Cs₂Na₃H₅ (C2/m) by optB86b-vdW -> volume per atom 20.3 Å³ per atom
ZnPbSn₂P₃Sb (P1), biaxial ε∥ = +1%, (100) plane by DFT (r2SCAN) -> calculated smallest direct gap 0.831 eV
Zr₂MoPd (Fm3̄m) by hybrid DFT (HSE06) (remark: doubtful: it includes the strain energy of another functional's geometry) -> formation energy per atom -0.38 eV/atom
indium gallium zinc oxide (R3m), biaxial ε∥ = +1%, (101̄0) plane by DFT (r2SCAN) -> volume per atom 11.8 Å³ per atom
Cu2Ag2Al (I4/mmm) by hybrid DFT (HSE06) -> volume per atom 14.8 Å³ per atom
SrTiN₂ (R3̄m) by PET-OMAD-S (machine-learned potential) -> c44 123.8 GPa, isotropic Poisson ratio (VRH) 0.228, longitudinal sound velocity vl (polycrystalline) 7.560 km/s, speed of sound (shear waves, polycrystal) 4.487 km/s, θD from the mean sound velocity 638.2 K
Co2ZrGe2 (I4/mmm), +1.6% biaxial strain in the (110) plane by DFT (PBEsol) -> lowest q = 0 optical phonon frequency ν_opt (minus sign if imaginary) 134.2 cm⁻¹
A15 Zr3Au (Pm-3n) by OFR2 (remark: doubtful: it includes the strain energy of another functional's geometry) -> formation energy per atom -0.37 eV/atom
Lu₃InC₂F₄ (Cm) by DFT (r2SCAN) -> lowest q = 0 optical phonon frequency ν_opt (minus sign if imaginary) 78.86 cm⁻¹, orientationally averaged electronic relative permittivity εr,∞ 5.824, static refractive index n(0) averaged over directions 2.413
LaAg₂ (I4/mmm) by MS2 (remark: doubtful: it includes the strain energy of another functional's geometry) -> formation energy per atom -0.20 eV/atom
BiGaO3 (Cm), at 9 GPa by hybrid DFT (HSE06) -> calculated smallest direct gap 3.839 eV
NiO (R-3m), -1% uniaxial strain along [1-100] by hybrid DFT (HSE06) -> frequency of the highest optical mode at Γ in the computed cell 558.1 cm⁻¹, maximum atom-resolved spin moment 1.699 Bohr magnetons, E_strained − E_unstrained 0.777 meV/atom, uniaxial stress (+ tensile, − compressive) -2.682 GPa; vs lab value: unstrained NiO (rhombohedral, R-3m): ordered moment 2 μB (for Ni, neutron diffraction)
LiSrZnF6 (P312), +0.75% biaxial strain in the (0001) plane by MACE-MPA-0 (machine-learned potential) -> E_strained − E_unstrained 0.378 meV/atom, avg. in-plane stress (+ = tension) 0.568 GPa
InGaSb₂ (P3m1) by sX-LDA -> volume per atom 30.8 Å³ per atom
CsKPb₂O₃ (C2) by DFT (r2SCAN) (remark: without LO-TO splitting) -> highest Γ-point phonon frequency 588 cm⁻¹
Mg₂HgZn₂Te₅ (R3m), pressurized to 1 GPa by DFT (r2SCAN) -> volume per atom 31.3 Å³ per atom
ZrPt2S4Se2 (Cm) by rev-vdW-DF2 -> formation energy per atom -0.85 eV/atom
NiO₂F (C222₁) by PET-OMat-S (machine-learned potential) -> lowest q = 0 optical phonon frequency ν_opt (minus sign if imaginary) 105.5 cm⁻¹
CuAlSnSe₄ (I4̄) by LAK -> volume per atom 26.4 Å³ per atom
ZrTiMo₂N₂ (Pm) by WC (remark: doubtful: it includes the strain energy of another functional's geometry) -> formation energy per atom -1.10 eV/atom
ZrWSn2Se8 (C2/m) by hybrid DFT (HSE06) -> mean density of states in a window of roughly ±0.4 eV centred on EF 0.321 states/eV per atom
NaCaLuH₆ (P6̄), biaxial ε∥ = -0.5%, (0001) plane by hybrid DFT (HSE06) -> calculated smallest direct gap 4.793 eV
TaTi₃Si₂Ge₂ (Pm) by DFT (PBEsol) -> bulk modulus K 158 GPa
Ba₃Cd₃SbAs₂H₃ (R3) by PET-OMAD-S (machine-learned potential) (remark: without LO-TO splitting) -> highest Γ-point phonon frequency 1043 cm⁻¹